AlB5As6 in Amm2 was studied in GFN1-xTB (tight binding) (remark: without LO-TO splitting), where its highest optical phonon frequency at Γ equals 947 cm^-1.
Within DFT-PBEsol, InGa2Sb3 in P3m1 (remark: without LO-TO splitting) is found to have a highest optical phonon frequency at Γ of 211 cm^-1.